DFT results

crystal, space group, theory, remark, top optical phonon [cm-1]
Sc2Ru3Co, R-3m, r²SCAN, without LO-TO splitting, 312
trigonal C1 In1 Nb1 Ta1, #164, GGA-PBEsol, without LO-TO splitting, 677